crystal & space group & case & method & remark & highest phonon wavenumber at q = 0 (without LO–TO splitting) [1/cm] \\
\hline
TiRu5Si4 & P4/mmm & - & PET-OMat-S (machine-learned potential) & without LO-TO splitting & 462 \\
MnP-type nickel germanide & - & -1% uniaxial strain along [001] & PBEsol & without LO-TO splitting & 280 \\
IrNaSe2 & No. 166 & - & GAM & without LO-TO splitting & 184 \\
C3NbSi2 & No. 44 & - & PET-OMat-S (machine-learned potential) & without LO-TO splitting & 754 \\